DFT results

Formula; Space group; System; Method; Remark; Result
BaAg2BiAs; P4/nmm; Rb atom occupying a Ba lattice site (RbBa), 1 of 8 replaced; HSE06; -; N(E) within ~0.4 eV of EF 0.228 states/eV per atom
trigonal BaSi2; P-3m1; neutral Si-on-Ba antisite, 27-atom cell; r2SCAN; -; N(E) within ~0.4 eV of EF 0.287 states/eV per atom
Ti2TaRu4Al; R3m; Sc atom occupying a Ta lattice site (ScTa), 1 of 4 replaced; HSE06; -; N(E) within ~0.4 eV of EF 0.270 states/eV per atom
BaHg2; Imma; neutral Hg vacancy (VHg), 24-site supercell; HSE06; -; N(E) within ~0.4 eV of EF 0.660 states/eV per atom
Zr3NbAl2C2; P3m1; neutral Al vacancy (VAl) (next to 6 Al, 3 Nb and 3 Zr), 32-site supercell; HISS; -; N(E) within ~0.4 eV of EF 0.335 states/eV per atom
Sc4TiN5; I4/mmm; neutral Ti vacancy (VTi), 50-site supercell; r2SCAN; -; N(E) within ~0.4 eV of EF 0.084 states/eV per atom
BaNi2Ge; P6_3/mmc; As atom occupying a Ge lattice site (AsGe), 1 of 8 replaced; HSE06; -; N(E) within ~0.4 eV of EF 0.509 states/eV per atom
Hf2Ti3Rh; R-3m; -; GAM; -; N(E) within ~0.4 eV of EF 1.316 states/eV per atom
CsCl-type cobalt monosilicide; Pm-3m; Re atom occupying a Co lattice site (ReCo), 1 of 16 replaced; HSE06; -; "N(E) within ~0.4 eV of EF 0.127 states/eV per atom; spin polarization around the Fermi energy 41.38 %; cell spin magnetic moment 13.57 μ_B; maximum site-projected spin moment 1.101 μ_B"
Hf6Zr2CN7; Pmmm; B atom occupying a N lattice site (BN) (site 5 of 5), 1 of 14 replaced; TASK; -; N(E) within ~0.4 eV of EF 0.222 states/eV per atom
Ba3AlGaGeSi; Cc; -; r2SCAN; -; "N(E) within ~0.4 eV of EF 0.395 states/eV per atom; ΔE_mix vs. C2/c Ba3Al2GeSi and C2/c Ba3Ga2GeSi -2.973 meV/atom"
BaPd4SnP2; P4/mmm; neutral Pd vacancy, 32-atom cell; HSE06; -; N(E) within ~0.4 eV of EF 0.435 states/eV per atom
ScHf4In5; P4/mmm; neutral interstitial N (N_i), 40-site supercell; SG4; -; N(E) within ~0.4 eV of EF 0.715 states/eV per atom
HfRhNiZn; I-4m2; Mo substituting for Hf, 1 in 8; BLYP; -; N(E) within ~0.4 eV of EF 0.459 states/eV per atom
YCu6O8; Fm-3m; neutral Y vacancy (VY), 60-site supercell; LDA+U; -; N(E) within ~0.4 eV of EF 0.492 states/eV per atom
Ti3TaGa2N2; P3m1; W atom occupying a Ti lattice site (WTi) (site 2 of 3), 1 of 12 replaced; PBEsol; -; N(E) within ~0.4 eV of EF 0.449 states/eV per atom
Pt5Ni3Si8; Pm; Co substituting for Ni (site 1 of 3), 1 in 6; r2SCAN; -; N(E) within ~0.4 eV of EF 0.246 states/eV per atom
Rh2ZnGe; P4/mmm; Ir atom occupying a Rh lattice site (IrRh), 1 of 16 replaced; HSE06; -; N(E) within ~0.4 eV of EF 0.295 states/eV per atom
SrRu2GeP; I4mm; -; LDA; -; N(E) within ~0.4 eV of EF 0.462 states/eV per atom
La6Ge2Te3S; P-1; -; PBEsol; -; N(E) within ~0.4 eV of EF 0.397 states/eV per atom
MnPt4PdAs; P4/mmm; -; PBEsol; -; "N(E) within ~0.4 eV of EF 0.431 states/eV per atom; spin polarization around the Fermi energy 39.18 %; maximum site-projected spin moment 3.939 μ_B"
Zr3TaS8; R-3m; -; rVV10; -; N(E) within ~0.4 eV of EF 0.340 states/eV per atom
NbSiC2; Pmn2_1; neutral Nb vacancy (VNb), 32-site supercell; HSE06; -; N(E) within ~0.4 eV of EF 0.168 states/eV per atom
Nb13W3; Amm2; -; HISS; -; N(E) within ~0.4 eV of EF 0.989 states/eV per atom
HfIrCu4; F-43m; Ta atom occupying a Hf lattice site (TaHf), 1 of 4 replaced; BEEF-vdW; -; N(E) within ~0.4 eV of EF 0.581 states/eV per atom
Ba3Mg2Al7; C2/m; Cd atom occupying a Mg lattice site (CdMg), 1 of 6 replaced; PBEsol; -; N(E) within ~0.4 eV of EF 0.434 states/eV per atom
Mg3Rh3Bi; R-3m; -; r²SCAN+rVV10; -; N(E) within ~0.4 eV of EF 0.416 states/eV per atom
BaZn3P3; Pm-3n; neutral P vacancy (VP), 28-site supercell; r2SCAN; -; N(E) within ~0.4 eV of EF 0.210 states/eV per atom
V2WFe4Ga; Pmmm; -; LDA; doubtful: the run may have ended in a false, metastable or unconverged electronic or spin state; "N(E) within ~0.4 eV of EF 1.632 states/eV per atom; maximum site-projected spin moment 0.000 μ_B"
VAl2; Fddd; Ge substituting for Al (next to 8 Al and 4 V), 1 in 32; HISS; doubtful: the cell isn't fully relaxed; N(E) within ~0.4 eV of EF 0.265 states/eV per atom
MoAl; P4/nmm; -; TM; -; N(E) within ~0.4 eV of EF 0.537 states/eV per atom
TiIr2Al8; Immm; Pb atom occupying an Al lattice site (PbAl) (next to 7 Al, 3 Ir and 1 Ti), x_Pb = 4.17%; BEEF-vdW; doubtful: the average over energy may be far from the value at the Fermi level itself, and can even change the other way; N(E) within ~0.4 eV of EF 0.308 states/eV per atom